HLE17 run on rhombohedral Na3NO3Se (space group R3c) finished: electron band mass = 0.67 m₀
GGA-PBEsol run on tetragonal BiSnAg (space group P4_2/mmc) (remark: doubtful) finished: energy relative to the ordered F-43m structure = -13.33 meV per atom